PET-OMAD-S+D3(BJ) (machine-learned potential) predicts that Na₄CdAs₂ in R3̄m, no. 166 has an average volume per atom of 26.3 Å³ per atom.